Relaxed structures from a DFT study of the ligand transfer F* + BBr3 → Br* + BFBr2, which hands Br to a top Zn atom (originally bonded to 4 F and 1 O) on fluorinated wurtzite ZnO(10-10), with 11.9 F per nm²

They can include metastable forms and reference structures, such as a clean host or a free molecule. Learned potentials proposed many of the starting structures, and made any amorphous part.

A slab (BBr3F32O48Zn64), relaxed in r2SCAN+rVV10 with the first 72 atoms held:
148
Lattice="12.232 0 0 -5.4269 10.9622 0 0 0 30" pbc="T T F"
F 7.604 2.604 6
F 3.189 5.344 6
F -1.225 8.085 6
F 6.592 10.825 6
F 5.708 0.108 6.566
F 1.293 2.848 6.566
F 9.11 5.589 6.566
F 4.696 8.329 6.566
Zn 0.763 1.065 7.164
Zn 8.58 3.806 7.164
Zn 4.166 6.546 7.164
Zn -0.249 9.287 7.164
Zn 6.806 1.475 7.353
Zn 2.391 4.216 7.353
Zn -2.023 6.957 7.353
Zn 5.794 9.697 7.353
O 2.419 0.333 7.753
O 10.237 3.073 7.753
O 5.822 5.814 7.753
O 1.407 8.554 7.753
F 8.484 0.379 7.923
F 4.069 3.119 7.923
F -0.345 5.86 7.923
F 7.472 8.6 7.923
O 11.643 0.29 8.563
Zn 10.093 1.431 8.645
O 7.228 3.031 8.563
Zn 5.678 4.171 8.645
O 2.813 5.771 8.563
Zn 1.264 6.912 8.645
O -1.601 8.512 8.563
Zn -3.151 9.652 8.645
Zn 3.641 1.34 8.679
Zn -0.774 4.081 8.679
Zn 7.043 6.822 8.679
Zn 2.629 9.562 8.679
F 5.519 0.695 8.988
F 1.105 3.436 8.988
F 8.922 6.176 8.988
F 4.507 8.917 8.988
Zn 12.2 0.006 10.413
Zn 7.785 2.747 10.413
Zn 3.371 5.487 10.413
Zn -1.044 8.228 10.413
O 9.46 1.704 10.505
O 5.045 4.444 10.505
O 0.63 7.185 10.505
O -3.784 9.925 10.505
O 3.331 1.725 10.573
O -1.083 4.466 10.573
O 6.734 7.206 10.573
O 2.319 9.947 10.573
Zn 6.114 0.017 10.766
Zn 1.699 2.757 10.766
Zn -2.716 5.498 10.766
Zn 5.102 8.238 10.766
Zn 9.171 0.023 11.44
Zn 10.832 2.724 11.447
Zn 4.756 2.763 11.44
Zn 0.342 5.504 11.44
Zn 6.417 5.465 11.447
Zn -4.073 8.244 11.44
Zn 2.002 8.205 11.447
Zn -2.412 10.946 11.447
O 0.27 1.677 11.48
O 6.446 1.766 11.519
O 8.087 4.417 11.48
O 2.031 4.507 11.519
O -2.384 7.247 11.519
O 3.673 7.158 11.48
O -0.742 9.898 11.48
O 5.433 9.988 11.519
O 8.672 0.391 13.311
Zn 0.804 1.321 13.348
O 10.306 3.022 13.346
O 4.245 3.134 13.3
Zn 8.624 4.054 13.337
O 5.88 5.788 13.329
O -0.167 5.885 13.303
Zn 4.187 6.809 13.346
O 1.453 8.516 13.336
O 7.678 8.627 13.322
O 2.481 0.276 13.355
Zn 6.985 1.397 13.376
Zn 2.569 4.156 13.377
Zn -1.84 6.911 13.38
Zn -0.23 9.549 13.354
Zn 5.979 9.623 13.378
Zn 3.914 1.378 14.037
Zn -0.495 4.126 14.025
Zn 7.333 6.855 14.007
Zn 2.882 9.604 14.046
O 5.545 0.338 14.218
O 1.131 3.084 14.196
O 8.959 5.813 14.194
O 4.52 8.567 14.187
O 7.258 3.075 14.314
O 2.832 5.823 14.336
O 11.716 0.31 14.362
Zn 10.033 1.34 14.42
Zn 5.589 4.115 14.388
Zn 1.154 6.864 14.439
O -1.576 8.565 14.367
Zn -3.247 9.605 14.489
F 3.284 2.039 15.79
F -1.056 4.828 15.808
F 6.682 7.583 15.75
F 2.251 10.231 15.823
Zn 1.425 2.72 16.094
Zn 7.925 2.774 16.147
Zn 9.282 5.411 16.081
Zn 4.781 8.19 16.087
Zn 0.388 10.928 16.126
Zn 0.079 0.035 16.247
O 5.027 4.441 16.226
Zn 3.455 5.561 16.196
Zn -0.955 8.296 16.239
O 9.458 1.632 16.258
O 0.598 7.156 16.29
O -3.779 9.856 16.411
F 6.31 1.74 16.844
F -2.592 7.209 16.833
F 5.203 9.983 16.781
F 1.824 4.507 16.87
O 8.082 4.413 17.038
O 0.244 1.708 17.065
O 3.561 7.223 17.051
O -0.871 9.973 17.077
Zn 7.902 8.218 17.335
Zn 4.673 2.916 17.397
Zn 9.009 0.108 17.469
Zn 0.142 5.58 17.472
Zn 6.423 5.105 17.637
Zn 10.807 2.391 17.671
Zn 1.944 7.969 17.698
Zn -2.447 10.774 17.757
F 6.768 6.89 18.147
F 3.628 1.631 18.216
F -0.977 4.183 18.219
F 2.454 9.77 18.268
F 9.853 1.189 18.832
F 5.464 3.96 18.826
F 6.814 9.405 18.915
F -3.491 8.302 19.285
Br 0.686 6.887 19.438
B -4.436 9.171 19.882
Br 2.039 0.025 19.987
Br 7.136 8.583 21.609

A slab (BBr3F32O48Zn64), relaxed in r2SCAN+rVV10 with the first 72 atoms held:
148
Lattice="12.232 0 0 -5.4269 10.9622 0 0 0 30" pbc="T T F"
F 7.604 2.604 6
F 3.189 5.344 6
F -1.225 8.085 6
F 6.592 10.825 6
F 5.708 0.108 6.566
F 1.293 2.848 6.566
F 9.11 5.589 6.566
F 4.696 8.329 6.566
Zn 0.763 1.065 7.164
Zn 8.58 3.806 7.164
Zn 4.166 6.546 7.164
Zn -0.249 9.287 7.164
Zn 6.806 1.475 7.353
Zn 2.391 4.216 7.353
Zn -2.023 6.957 7.353
Zn 5.794 9.697 7.353
O 2.419 0.333 7.753
O 10.237 3.073 7.753
O 5.822 5.814 7.753
O 1.407 8.554 7.753
F 8.484 0.379 7.923
F 4.069 3.119 7.923
F -0.345 5.86 7.923
F 7.472 8.6 7.923
O 11.643 0.29 8.563
Zn 10.093 1.431 8.645
O 7.228 3.031 8.563
Zn 5.678 4.171 8.645
O 2.813 5.771 8.563
Zn 1.264 6.912 8.645
O -1.601 8.512 8.563
Zn -3.151 9.652 8.645
Zn 3.641 1.34 8.679
Zn -0.774 4.081 8.679
Zn 7.043 6.822 8.679
Zn 2.629 9.562 8.679
F 5.519 0.695 8.988
F 1.105 3.436 8.988
F 8.922 6.176 8.988
F 4.507 8.917 8.988
Zn 12.2 0.006 10.413
Zn 7.785 2.747 10.413
Zn 3.371 5.487 10.413
Zn -1.044 8.228 10.413
O 9.46 1.704 10.505
O 5.045 4.444 10.505
O 0.63 7.185 10.505
O -3.784 9.925 10.505
O 3.331 1.725 10.573
O -1.083 4.466 10.573
O 6.734 7.206 10.573
O 2.319 9.947 10.573
Zn 6.114 0.017 10.766
Zn 1.699 2.757 10.766
Zn -2.716 5.498 10.766
Zn 5.102 8.238 10.766
Zn 9.171 0.023 11.44
Zn 10.832 2.724 11.447
Zn 4.756 2.763 11.44
Zn 0.342 5.504 11.44
Zn 6.417 5.465 11.447
Zn -4.073 8.244 11.44
Zn 2.002 8.205 11.447
Zn -2.412 10.946 11.447
O 0.27 1.677 11.48
O 6.446 1.766 11.519
O 8.087 4.417 11.48
O 2.031 4.507 11.519
O -2.384 7.247 11.519
O 3.673 7.158 11.48
O -0.742 9.898 11.48
O 5.433 9.988 11.519
O 2.465 0.297 13.341
O 8.681 0.404 13.319
O 4.256 3.136 13.309
Zn 8.615 4.062 13.346
O 5.892 5.757 13.341
O -0.163 5.866 13.309
Zn 4.216 6.793 13.334
O 1.47 8.528 13.329
O 7.651 8.621 13.305
Zn -0.22 9.549 13.345
Zn 0.782 1.339 13.358
Zn 6.986 1.408 13.379
O 10.301 3.031 13.357
Zn 2.558 4.128 13.385
Zn -1.833 6.898 13.372
Zn 5.975 9.641 13.374
Zn 3.893 1.39 14.047
Zn 7.316 6.862 14.025
Zn 2.918 9.597 14.015
Zn -0.508 4.126 14.076
O 5.527 0.348 14.181
O 8.953 5.829 14.178
O 4.543 8.553 14.198
O 11.651 0.345 14.336
O 1.119 3.079 14.25
O 2.858 5.809 14.309
O -1.559 8.553 14.347
O 7.299 3.054 14.362
Zn 5.613 4.085 14.43
Zn 1.194 6.85 14.38
Zn -3.237 9.587 14.42
Zn 9.986 1.394 14.472
F 3.281 2.081 15.816
F -1.149 4.793 15.848
F 6.727 7.493 15.815
F 2.26 10.322 15.761
Zn 3.522 5.519 16.145
Zn 9.215 5.482 16.074
Zn 4.857 8.151 16.087
Zn 0.362 10.939 16.08
Zn 0.06 0.032 16.176
Zn 1.383 2.705 16.177
O 0.662 7.161 16.226
Zn -0.914 8.278 16.209
Zn 7.865 2.802 16.263
O 5.057 4.382 16.275
O -3.821 9.863 16.26
O 9.449 1.665 16.385
F 6.156 1.792 16.751
F 1.931 4.482 16.83
F 5.234 9.945 16.835
F -2.546 7.232 16.872
O 7.996 4.505 17.029
O 3.649 7.157 17.045
O 0.147 1.668 17.068
O -0.819 9.942 17.055
Zn 8.942 0.029 17.314
Zn 0.28 5.665 17.407
Zn 4.519 2.837 17.458
Zn 8.017 8.323 17.471
Zn 10.816 2.513 17.727
Zn 6.368 5.214 17.69
Zn 2.02 7.863 17.688
Zn -2.478 10.639 17.663
F 3.364 1.471 18.224
F -0.429 4.146 18.189
F 2.49 9.645 18.171
F 6.894 7.016 18.264
F 7.723 1.239 18.84
F -3.422 9.435 18.838
F 9.74 0.311 19.277
Br 5.156 4.09 19.433
Br 0.659 6.988 19.429
B 8.721 1.146 19.811
Br 9.648 3.053 19.794
F 8.321 0.83 21.032
